1. willemite-II trisilicon tetranitride (space group I-43d, #220), vanadium atom occupying a Si lattice site, 1 in 12: DFT-PBE lattice parameter a 6.533 Å, average distance from the dopant site to its 4 nearest neighbors 1.880 Å, relative change in mean atomic volume 2.097 %
2. SnHfSe$_{4}$ (space group C2/m, #12), nanosheet, 2 layers: PBE+D3(BJ) cleavage energy E$_{cl}$ 0.40 J m⁻²